We ran HSE06 hybrid DFT on an O atom (bonded to 1 H at 0.97 Å and 1 Ge at 1.73 Å with an angle of 111°; 5.2 Å into the amorphous GeO2 from the interface) in a stack of GeO2/Ge(111) interface (remark: one small model of the interface) and found that its intrinsic-atomic-orbital (IAO) charge of O (ground state) is -0.80 e. We ran r2SCAN+rVV10 on the band of the antisymmetric deformation of SiH3 bonded to Si (2 modes per cell) at the reacting site after the step SiH4(g) → SiH3* + H* (at two bonded surface atoms (bare Si and bare Si)) on otherwise H-covered Si(110) (1.3 nm² cell) (remark: not checked against measurements; this method's intensities are noisy on Si and Ge, and weak ones by twofold or more; the product may have lower forms) and found that its infrared intensity (per cell, field normal to the surface) is 3.4 km/mol. When vacancy-compensated Gd-doped Hf0.5Zr0.5O2 (monoclinic, P21/c) with 12.5% Gd on cation sites and 3.12% vacancies on O sites (clamped to the polar phase's (001) plane at 0% biaxial strain, in its own lowest orientation, one quasi-random Hf14Zr14Gd4O62 cell) is calculated with r2SCAN+rVV10, the mean Bader charge of Gd is 2.20 e, the mean Bader charge of Hf is 2.71 e, the mean Bader charge of Zr is 2.67 e and the mean Bader charge of O is -1.36 e. When gaseous ZnEt2(NH3) (name: amminediethylzinc) is calculated with PBE0-D3(BJ)//ωB97X-D3(BJ) (remark: not checked against measurements), the vertical ionization energy is 7.70 eV and the adiabatic ionization energy is 7.01 eV. When the second transition state in the aqueous cleavage of the Si-O bond of Si(OH)F2-OSiH3 (a cluster model of SiO2) by HF with HCl (3 further explicit waters, etchant at 1 mol/L, its parts already together, associative path; at this point: Si-O breaks and H transfer) is calculated with ωB97M-V/SMD//B3LYP-D4, the Si-O Wiberg bond order (bond to the leaving group) is 0.08, the intrinsic atomic orbital charge on the central Si is 2.12 e and the intrinsic atomic orbital charge on the leaving O is -0.91 e. When substitutional Cu on the Sc sublattice at the L12 Al3Sc Σ11[1-10](113) STGB (substituting on the most open Sc site, one solute atom per 1.11 nm²) is calculated with r2SCAN meta-GGA (remark: not checked against measurements; the solute relaxes over 1 Å off that site), the segregation energy from a substitutional site in bulk Al3Sc (negative if bound) is -0.24 eV. When CH2C(O)CHC(CH2)O adsorbed on Ru(0001) is calculated with optB88-vdW//rev-vdW-DF2 (remark: the same calculation in rev-vdW-DF2 missed its lab check), the formation energy (against CH4(g), H2O(g) and H2(g)) is 3.62 eV. We ran ωB97M-V//ωB97X-D3(BJ) on the gas-phase dissociation SnCl2(NMe3)⁻ (in loosely held pieces) → SnCl2⁻ + NMe3 (remark: not checked against measurements) and found that its dissociation energy at 0 K is 0.23 eV. When the reaction C6H4N3* + H2O → benzotriazole + OH* at a full inhibitor layer of benzotriazole (bound by benzotriazole + NH2* → C6H4N3* + NH3; 3.4 per nm²) on amorphous Si3N4 with 4.3×10¹⁴ cm⁻² NH2 and 4.3×10¹⁴ cm⁻² NH (1.16 nm² cell, gas at 10 Pa) is calculated with transition-state theory on ωB97M-V//r2SCAN+rVV10 (remark: r2SCAN+rVV10 missed its lab check on layers' densities and losses; its edge-sharing tetrahedra may be unusually reactive; one patch of a glass that a learned potential made; the loss may only thin the layer; the saddle covers only part of the step; the slab has a lower form; the top comes before the co-reactant splits), the log10 of the net rate per site in s⁻¹, ignoring competing reactions (150 °C) is -14.3, the log10 of the net rate per site in s⁻¹, ignoring competing reactions (250 °C) is -11.6, the log10 of the net rate per site in s⁻¹, ignoring competing reactions (350 °C) is -9.7 and the log10 of the net rate per site in s⁻¹, ignoring competing reactions (450 °C) is -8.4. When the gas-phase dissociative electron attachment e⁻ + GeH(OMe)2 → Ge(OMe)2 + H⁻ is calculated with B2GP-PLYP-D3(BJ)//ωB97X-D3(BJ) (remark: not checked against measurements), the thermochemical threshold energy at 0 K is 0.51 eV. We ran r2SCAN-D4/SMD//B3LYP-D4 on the aqueous cleavage of the Si-O bond of SiH2(OH)-OSiH3 (a cluster model of hydrogen silsesquioxane) by F⁻ (3 further explicit waters, etchant at 1 mol/L, associative path) (remark: this method missed its lab check; the change with temperature is unreliable; rough, as its top isn't a saddle) and found that its log10 of the Eyring rate per bond in s⁻¹ (80 °C, 1 mol/L of etchant) is 3.8. We ran HSE06 on r2SCAN+rVV10 geometries on an unsupported (112) nanosheet comprising 8 cationic layers of t-HfO2 (P42/nmc) (indexed on a 3.6 × 3.6 × 5.2 Å cell, with 3 × (O replaced by NH) on each face per 36 Å² cell) (remark: this method missed its lab check; sensitive to the arrangement of H; the k-mesh can miss a band edge) and found that its ionisation energy (from the bulk band edge, mean of both faces) is 6.12 eV. We ran harmonic transition-state theory on rev-vdW-DF2 on the reaction Rh(hfac)(CO)2* + O* → Rh(CO)2* + CF3C(O)2CHC(CF3)O* on Rh(111) (hfac: hexafluoroacetylacetonate) (remark: this method missed its lab check on barriers; the saddle is only one stage's, and another may be higher; DFT didn't follow the whole path) and found that its log10 of the forward rate constant in s⁻¹ (200 °C, per site at unit coverages) is -1.3, its log10 of the forward rate constant in s⁻¹ (300 °C, per site at unit coverages) is 1.1, its log10 of the forward rate constant in s⁻¹ (400 °C, per site at unit coverages) is 2.7 and its log10 of the backward rate constant in s⁻¹ (300 °C, per site at unit coverages) is 9.7. We ran r2SCAN on r2SCAN+rVV10 geometries on a C atom (in a molecule with no bond to the surface; bonded to 2 O and C) of intact adsorbed CF3COOH on SiO2 (amorphous, Si-CH3 coverage 4.1 nm⁻²) (coverage 0.69 per nm²) (remark: one small patch, and a learned potential made the glass) and found that its Bader charge of C (ground state) is 1.75 e. When the reaction Ti(NH3)* → Ti* + NH3* on N/Ti-terminated TiN(100) is calculated with harmonic transition-state theory on rev-vdW-DF2 (remark: this method missed its lab check on barriers), the log10 of the forward rate constant in s⁻¹ (200 °C) is 6.1, the log10 of the forward rate constant in s⁻¹ (300 °C) is 7.2, the log10 of the forward rate constant in s⁻¹ (400 °C) is 8.0 and the log10 of the backward rate constant in s⁻¹ (300 °C, per site at unit coverages) is 10.0. We ran rev-vdW-DF2 on a vanadium-for-hafnium substitution in an isolated 1T-phase HfS2 monolayer (remark: such values missed their lab check) and found that its transition level above valence band (0/-1) is 0.71 eV, its transition level below conduction band (0/-1) is 0.51 eV, its transition level relative to the vacuum level (0/-1) is -5.81 eV, its transition level above valence band (-1/-2) is 1.48 eV, its transition level below conduction band (-1/-2) is -0.26 eV and its transition level relative to the vacuum level (-1/-2) is -5.04 eV. When the perovskite polymorph of BaZrO3 ((001) film at +3% biaxial strain, space group Ima2, pseudocubic axes a ≤ b) is calculated with DFT-LDA (remark: not checked against measurements; functionals disagree on how polar it is; the cell is polar, so this may be a frozen ferroelectric's response; its symmetry isn't settled), the ionic polarization from formal charges is 6.9 μC/cm². When antimony substituting for gallium in ZnInGaO4 (indium gallium zinc oxide) (space group R3m, No. 160) (ordered model, neutral, averaged over directions) is calculated with HSE06 (partly with r2SCAN force constants) + T-matrix and Boltzmann transport (remark: the same calculation in r2SCAN missed its lab check; the real, disordered material conducts heat much less well), the lattice thermal conductivity at 300 K (1e17 defects/cm³) is 25.4 W/(m K), the lattice thermal conductivity at 300 K (1e18 defects/cm³) is 25.1 W/(m K), the lattice thermal conductivity at 300 K (1e19 defects/cm³) is 23.2 W/(m K), the lattice thermal conductivity at 300 K (1e20 defects/cm³) is 16.4 W/(m K) and the lattice thermal conductivity at 300 K (1e21 defects/cm³) is 8.06 W/(m K). We ran HSE06-D3(BJ)//r2SCAN+rVV10 on a neutral Sb atom on Si's site in clean Si(001)-2×1, with its top layer of Ge (2.36 nm² cell) (remark: r2SCAN+rVV10 missed its lab check; its electronic state is in doubt; may include the trapping of the dopant's carrier) and found that its segregation energy from the ninth atomic layer to the second atomic layer (negative if favourable) is -0.63 eV, its segregation energy from the ninth atomic layer to the third atomic layer (between the dimer rows) (negative if favourable) is -0.33 eV, its segregation energy from the ninth atomic layer to the third atomic layer (under a dimer row) (negative if favourable) is -0.13 eV, its segregation energy from the ninth atomic layer to the fourth atomic layer (between the dimer rows) (negative if favourable) is -0.32 eV, its segregation energy from the ninth atomic layer to the fourth atomic layer (under a dimer row) (negative if favourable) is -0.21 eV and its segregation energy from the ninth atomic layer to the sixth atomic layer (negative if favourable) is -0.14 eV. We ran HSE06 on r2SCAN geometries on an H atom (of a hydroxyl; nearest O at 0.969 and 2.12 Å; its O has Zn at 2.07 Å (which has 4 O), In at 2.22 Å (5 O), In at 2.32 Å (6 O)) at interstitial H (charge -1; as a hydroxyl; nearest metals Zn at 2.4 Å, Zn at 2.5 Å, In at 2.8 Å, In at 2.9 Å and In at 2.9 Å) in amorphous multicomponent oxide with In, Ga and Zn cations in a mole ratio of 2:2:1 (remark: such values missed their lab check, which had only other elements; a learned potential made the glass; metals trap two of the electrons, and in HSE06 such forms are almost never as stable as charge +1; includes a lasting rearrangement of the glass) and found that its quadrupole coupling C_Q of ²H is 0.288 MHz and its field-gradient asymmetry η is 0.05. When the gas-phase reaction Mo((CH3)3CN)2(N(CH3)2)2 → MoH((CH3)3CN)2(N(CH3)2) + CH3NCH2 is calculated with transition-state theory on r2SCAN-D4//PBE0-D3(BJ) with Lindemann falloff (remark: the same calculation in ωB97M-V missed its lab check on main-group rates), the log10 of the rate constant in s⁻¹ (300 °C, in 100 Pa of N2) is -4.8. When N2H4 on clean Cu(111) (coverage 1.14 per nm², intact) is calculated with r2SCAN+rVV10 (remark: this method missed its lab check), the adsorption energy (negative if bound) is -0.99 eV. When the gas-phase reaction Zr(OH)(OMe)3 → Zr(OH)(OMe)2 + OMe is calculated with a collision-limit estimate on PBE0-D3(BJ) (remark: not checked against measurements), the log10 of an upper bound on the high-pressure rate constant in s⁻¹ (200 °C) is -30.4, the log10 of an upper bound on the high-pressure rate constant in s⁻¹ (300 °C) is -21.7 and the log10 of an upper bound on the high-pressure rate constant in s⁻¹ (400 °C) is -15.5. When anatase-structured TiO2 ((101) film at -3% biaxial strain, space group C2/m) is calculated with DFT (PBEsol) (remark: not checked against measurements), the lowest zone-center optical phonon (24-atom cell, no LO-TO splitting) is 63 cm-1 and the highest zone-center optical phonon (24-atom cell, no LO-TO splitting) is 839 cm-1.